Simulation summary

[GGA-PBE] NbZrHfN3(110) [I4mm], film 4.5 angstroms in thickness: density of states within about 0.2 eV of the Fermi level = 0.447 states/eV per atom
[HSE] RuZrSr2O6 [I4/m]: largest spin moment on one atom = 1.173 μB
[r²SCAN] Ni4CoRu3 [P2/m], platinum at the nickel position (next to 4 Ni and 8 Ru), substitution level 1/16 (remark: doubtful: it includes the strain energy of another functional's geometry): substitution energy = -0.1 eV
[GGA-PBE] Ga2CO [P3m1], neutral O vacancy, 36-atom cell: density of states within about 0.4 eV of the Fermi level = 0.179 states/eV per atom
[PBE+D3(BJ)] alpha-SnO [P4/nmm], sheet, 1 layer: electron affinity = 2.4 eV; vs lab value: SnO (P4/nmm): electron affinity = 3.8 eV (printed film about 4 nm thick, UPS)
[HSEsol] ordered Si1.5Ge0.5C(010) [Cc], film 15.1 angstroms in thickness: computed band gap = 0.3 eV
[r²SCAN] MgZn3Te4 [Pmm2]: lattice constant a = 4.374 Å, lattice constant b = 8.779 Å, lattice constant c = 6.215 Å
[HSE06@PBE] Cs2GeCl6 [Fm-3m], (111) surface, 11.4 Å film: computed band gap = 3.6 eV
[r²SCAN] Li2In2SeS3 [C2], Sn substituting for In, 12.5% Sn: lattice constant a = 12.81 Å, lattice constant b = 5.738 Å, lattice constant c = 5.818 Å, mean distance from the doped site to its 4 nearest neighbours = 2.616 Å, change in volume per atom = 0.832 %
[HSE06@PBE] ordered Ge0.5Si0.5O2(010) [Cmmm], film 12.3 angstroms in thickness: electron affinity = 4.9 eV
[r2SCAN+D3(BJ)] GeSSe [P-3m1], indium at the germanium position (next to 6 Se), x_In = 4.17%: lattice constant a = 3.506 Å, lattice constant c = 12.07 Å, mean distance from the doped site to its 6 nearest neighbours = 2.670 Å, change in volume per atom = 0.733 %
[LDA] HfSSe [P3m1], nanosheet, 2-layer (remark: doubtful): ionization energy = 5.9 eV
[EAM (force field)] Al6Ni [R-3m]: volume = 15 Å³/atom
[GGA-PBE] NiCo2Si6(100) [I4/mmm], film 3.8 angstroms in thickness: density of states within about 0.2 eV of the Fermi level = 0.523 states/eV per atom
[r²SCAN] ordered Ga0.8Al0.2Sb(100) [Imm2], film 4.4 angstroms in thickness: electron affinity = 3.8 eV
[PBE+D3(BJ)] W4S5Se3 [Pm], In substituting for W (site 3 of 4), 12.5% In: net spin moment of the cell = 0.997 μB, largest spin moment on one atom = 0.109 μB